DFT results

compound  system  theory  remark  calculated band centre of the majority-spin Nb d impurity band in the band gap above the VBM [eV]  calculated lower edge of the majority-spin in-gap Nb d band relative to the VBM [eV]  calculated upper band edge of the in-gap Nb d level (majority spin) above the VB edge [eV]  fractional occupation of the majority-spin Nb d level within the gap [%]  percentage of the majority-spin Nb d level in the gap residing on Nb [%]
orthorhombic Pmc2₁ MgZnO₂ with Nb at 1.3×10²¹ cm⁻³ on 6.25% of Zn sites  ordered alloy supercell, periodic charge-neutral doping, pristine r2SCAN lattice constants, SOC not included  HSE06 on r2SCAN geometries  not checked against measurements  3.29  3.28  3.31  100  81